Calculated properties

According to PBEsol, Sn6SiO8 in F-43m (+3.38% shear strain between [110] and [001]) has a lowest optical phonon frequency at Γ (imaginary shown as negative) of -64.28 1/cm and an orientationally averaged electronic relative permittivity εr,∞ of 5.724. At the SOGGA11 level, ScZr3N in Pm-3m shows a volume of 19.0 Å^3/atom. According to PET-OMAD-S+D3(BJ) (machine-learned potential), Sr2SI2 in R-3m has a volume of 33.5 Å^3/atom. According to LDA, ordered BaSe0.25Te0.75 in Pmmm has a volume of 39.1 Å^3/atom.